Compound & Space group & Method & Result \\
\hline
C16H6CuN8 & P-1, No. 2 & r2SCAN+rVV10 & sunlight absorbed by an opaque piece 88 %; daylight through a 10 nm film 88 %; width of hyperbolic range 0.21 eV; mean interband ε2 from 800 to 2500 nm 2.2 \\
TbNdTl2Se4 & P2/m, No. 10 & r2SCAN+rVV10 & mean Bader charge (Tl) 0.57 e; mean Bader charge (Nd) 1.86 e; mean Bader charge (Tb) 1.87 e; mean Bader charge (Se) -1.22 e \\
CoUSi2 & Cmcm, No. 63 & r2SCAN & field gradient Vzz (Co) -0.60 ×10²¹ V/m²; field gradient's asymmetry (Co) 0.98; quadrupole coupling size (Co) 6.12 MHz; highest NQR line (Co) 1.18 MHz \\
Ga3HfBr7 & Cm & r2SCAN+rVV10 & electron mass (along b) 0.99 m_e; electron mass (at 17° from a) 3.1 m_e; electron mass (at 17° from the normal to the ab plane) 6.8 m_e \\
Cu2IrY6 & Immm, No. 71 & r2SCAN & reflectance (450 nm) 51 %; reflectance (550 nm) 57 %; reflectance (633 nm) 57 %; reflectance (650 nm) 57 % \\
Fe2Mn2Ti2GeSi & P-4m2, No. 115 & r2SCAN & net magnetic moment 1.1 μB/atom \\
AgPt3Pd2 & P4/mmm, No. 123 & r2SCAN & site moments (Pd) 0.32 μB \\
Zn3RaFr2F12 & R-3m, No. 166 & r2SCAN & formation energy -2.7 eV/atom \\
La8P3Te4Se & R-3m & r2SCAN+rVV10 & volume 31 Å³/atom \\
Rb2TeS4 & C2/m, No. 12 & r2SCAN+rVV10 & electrons per atom (filled shells, Rb 4p) 6.0; band centre from the valence band top (filled shells, Rb 4p) -10.77 eV; electrons per atom (filled shells, Te 5s) 1.9; band centre from the valence band top (filled shells, Te 5s) -10.58 eV; electrons per atom (filled shells, Te 5p) 3.7; band centre from the valence band top (filled shells, Te 5p) -2.77 eV \\
Mg2AgCs3Br8 & P-3m1, No. 164 & r2SCAN+rVV10 shifted to the HSE06 gap & onset of direct absorption at 1 per μm 4.98 eV; computed onset above band gap 0.55 eV; onset of direct absorption at 10 per μm 6.01 eV; direct absorption at 589 nm 0.00 per μm; efficiency of an ideal solar cell 0.5 μm thick by direct absorption 0.0 % \\
Cr3Se3S & Cm, No. 8 & r2SCAN & bulk modulus 72 GPa \\
Sc4CCl6 & Pbam, No. 55 & r2SCAN & field gradient Vzz (C) -0.31 ×10²¹ V/m²; field gradient's asymmetry (C) 0.52 \\
ZnZrPN & R-3m, No. 166 & r2SCAN & volume 15 Å³/atom \\
Ca2SiS4 & P2_1, No. 4 & r2SCAN + SOC & valence spin splitting 0.00 meV; conduction spin splitting 0.00 meV \\
BiZr3F15 & P-1 & r2SCAN & mean Bader basin volume (Bi) 15.3 Å³; mean Bader basin volume (Zr) 9.6 Å³; mean Bader basin volume (F) 14.2 Å³ \\